Simulation summary

When LiLa2NbO6 (P21/c) (+2.4% biaxial strain in the (001) plane) is calculated with SevenNet-0 (machine-learned potential), the energy relative to the unstrained cell is 6.450 meV/atom and the mean in-plane stress, positive in tension is 3.075 GPa.

When W4S4Te3Se (Cm) (-2.4% uniaxial strain along [010], other dimensions held) is calculated with r2SCAN+D3(BJ), the energy relative to the unstrained cell is 8.405 meV/atom and the uniaxial stress, positive in tension is -5.455 GPa.

When MnNi₆Ga (P4/mmm) (-1.6% uniaxial strain parallel to [001]) is calculated with LAK (remark: doubtful), the energy relative to the unstrained cell is 0.711 meV/atom and the uniaxial stress, positive in tension is -1.309 GPa.

When orthorhombic SiS₂ (Ibam) (-1% uniaxial strain parallel to [001]) is calculated with rev-vdW-DF2, the energy relative to the unstrained cell is 1.066 meV/atom and the uniaxial stress, positive in tension is -1.262 GPa.